Calculated properties

## H interstitial in amorphous In₂O₃, realization no. 7 of the 180-atom cell, electron chemical potential at the CBM, atomic reference ½H₂
hybrid DFT (HSE06) results
remark: a learned potential made the glass; not checked against measurements; includes a lasting rearrangement of the glass
ΔEf of OH adjacent to two trapped electrons at its lowest-energy site (q = -1): 0.30 eV